Crystal	Space group	System	Method	Result
K$_2$ZrO$_4$	C2/c, #15	-	HSE	calculated VBM–CBM gap 5.36 eV
HgCs$_4$Br$_3$(104) surface	P4/mmm, #123	-	r²SCAN	OH adsorption energy (r2SCAN) -1.21 eV
Nb$_4$Ti$_2$Sr$_2$Ba$_2$O$_{13}$	Fmm2, #42	-	r²SCAN	shear modulus of elasticity 78 GPa; modulus of elasticity 198 GPa
Ag$_2$Ba$_5$As$_2$S	C2/m, #12	-	r²SCAN+rVV10	mean atomic volume 37.0 Å3/atom
ZnRb$_2$O$_2$	Ibam, #72	-	r²SCAN	bulk modulus B 43 GPa
CrLu$_2$O$_6$	C2/c, #15	-	HSE	calculated VBM–CBM gap 2.05 eV
FeBiO$_4$	Cmmm, #65	-	r²SCAN+U	bulk modulus B 177 GPa
SnCs$_2$GeBr$_6$(11-23) surface	R3, #146	-	r²SCAN+rVV10	surface energy γ 0.21 J/m²
ScHf7W4C12	Pm	-	r²SCAN	enthalpy of formation -0.74 eV atom⁻¹
Cu$_3$Hf$_8$YLuCa$_3$SrTe$_6$	I4/mmm, #139	-	GGA-PBEsol	mean atomic volume 24.6 Å3/atom
Zn$_4$AsS$_2$Br(103) surface	I-4, #82	-	r²SCAN	surface energy γ 0.50 J/m²
TaS5	P21/m	(012) surface	r²SCAN+D4	workfunction 4.88 eV
Ga$_2$SrP$_2$	R-3m, #166	-	r²SCAN+rVV10	ρ$_{calc}$ 4.34 g/cc; ΔE vs. competing phases 13 meV per atom; cohesive energy of the solid 3.81 eV atom⁻¹
RuCoP$_2$	P2$_1$/m, #11	-	r²SCAN	shear modulus of elasticity 108 GPa; modulus of elasticity 276 GPa
Li3VSe4	I-42m	(001) surface	r²SCAN	surface energy γ 0.15 J/m²
RbPt2Ge2	Fmmm	(001) surface	r²SCAN	workfunction 1.22 eV